First-principles data

GGA-PBE run on FeCo [R3̄m, no. 166], at a pressure of 7.5 GPa finished: density = 8.735 g/cm³, mean distance to the nearest neighbour = 2.484 Å, shortest distance from Co to another atom = 2.484 Å [observed: FeCo (phase not stated) at ambient pressure: density = 8031 kg/m³, or 8.031 g/cm³]
GGA-PBEsol run on NiIrDy₂ [Fm3̄m, no. 225], uniaxial strain ε = +1.5% along [001] finished: density = 12.80 g/cm³, mean distance to the nearest neighbour = 2.896 Å, shortest distance from Ni to its first shell of neighbours = 2.896 Å, longest distance from Ni to its first shell of neighbours = 2.896 Å, mean transverse strain = -0.469 %